First-principles data

La3AuGa3Ge2 (space group P-62m, no. 189) / r²SCAN / maximum ρλ over the transport axes 27.5 ×10⁻¹⁶ Ω m²
Rb2NbO2F3 (space group Pnma, no. 62) / r²SCAN / Nb-site V_zz -4.43 ×10²¹ V/m² / electric field gradient asymmetry η at the niobium nucleus 0.67 / Nb quadrupolar coupling magnitude 34.3 MHz / highest pure quadrupole resonance frequency of niobium 5.50 MHz
Na3Ho3SnS8 (space group R-3m) / r²SCAN / conduction-band density-of-states effective mass 0.42 m_e / CB effective density of states at 300 K 6.8e+18 cm^-3 / splitting between the lowest and second-lowest conduction bands 1.85 eV / m_h 1.0 m_e / hole DOS effective mass 2.3 m_e / effective density of states in the valence band at 300 K 8.7e+19 cm^-3
C20H32CoN6O12 (space group P-1, no. 2) / r2SCAN+rVV10 / per-atom electron population of the occupied C(2p) states 2.6 / occupied C 2p band centre relative to the VBM -5.96 eV / per-atom electron population of the occupied O(2p) states 4.7 / occupied O 2p band centre relative to the VBM -4.78 eV
PbAlIO6 (space group P312, no. 149) / r²SCAN / conduction-band density-of-states effective mass 0.59 m_e / CB effective density of states at 300 K 1.1e+19 cm^-3 / splitting between the lowest and second-lowest conduction bands 2.82 eV / m_h 0.71 m_e / hole DOS effective mass 1.2 m_e / effective density of states in the valence band at 300 K 3.2e+19 cm^-3
Ta4NbMn (space group P4/mmm, no. 123) / r²SCAN (remark: metallic, and in good metals electrons carry most of the heat) / bulk modulus divided by modulus of rigidity 2.76 / longitudinal sound velocity v_L 4.65 km s⁻¹ / shear-wave speed c_s 2.30 km s⁻¹ / average acoustic velocity 2.58 km s⁻¹ / Debye characteristic temperature 300 K / glass limit of κ_lat 0.79 W m-1 K-1
Mn3Pt (space group P-4m2, no. 115) / r²SCAN / per-atom electron population of the occupied Mn(3d) states 5.5 / band center ε_3d − E_F of occupied Mn states -3.42 eV / per-atom electron population of the occupied Pt(5d) states 9.1 / band center ε_5d − E_F of occupied Pt states -3.97 eV
Sc2NS (space group R-3m, no. 166) / r²SCAN / shear modulus μ 105 GPa / elastic modulus (E) 255 GPa / ν 0.21 / mass per unit volume 3.94 g/cc / inverse volume compressibility 147 GPa / universal anisotropic index 0.08
C10H6Cl4CuF2N2 (space group P-1) / HSE06 / theoretical bandgap energy 3.40 eV
LaPd2Ga2 (space group P4/nmm, no. 129) / r²SCAN / ΔE_f -0.87 eV per atom
Sr6ZrO8 (space group Fm-3m, no. 225) / r²SCAN / Sr-site V_zz 7.60 ×10²¹ V/m² / electric field gradient asymmetry η at the strontium nucleus 0.65 / Sr quadrupolar coupling magnitude 56.0 MHz / highest pure quadrupole resonance frequency of strontium 9.01 MHz / Zr-site V_zz 0.00 ×10²¹ V/m²
Sc8Zr4In (space group C2/m, no. 12) / r²SCAN / maximum ρλ over the transport axes 38.5 ×10⁻¹⁶ Ω m² / transport spin polarisation -3 %
GdMgCu (space group P-62m, no. 189), Mössbauer hyperfine parameters of 155Gd / r²SCAN / isomer shift δ at the Gd site referred to a source embedded in SmPd3 0.26 mm/s / electric quadrupole interaction parameter eQV_zz for gadolinium 2.42 mm/s / Gd-site V_zz 5.50 ×10²¹ V/m² / electric field gradient asymmetry η at the gadolinium nucleus 0.16
LaIr6Ge3Si (space group P-6m2) / r²SCAN / electronic density of states at the Fermi level N(E_F) 0.33 per eV per atom
CaScNi4 (space group F-43m) / r²SCAN (remark: metallic, and in good metals electrons carry most of the heat) / bulk modulus divided by modulus of rigidity 2.70 / longitudinal sound velocity v_L 5.51 km s⁻¹ / shear-wave speed c_s 2.74 km s⁻¹ / average acoustic velocity 3.08 km s⁻¹ / Debye characteristic temperature 379 K / glass limit of κ_lat 1.0 W m-1 K-1
CaLaY2As4 (space group P2/m, no. 10) / r2SCAN+rVV10 / imaginary part of the interband dielectric function at 0.5 eV 16 / imaginary part of the interband dielectric function at 0.75 eV 18 / imaginary part of the interband dielectric function at 1 eV 11 / imaginary part of the interband dielectric function at 1.25 eV 10 / imaginary part of the interband dielectric function at 1.5 eV 8.4 / imaginary part of the interband dielectric function at 2 eV 6.3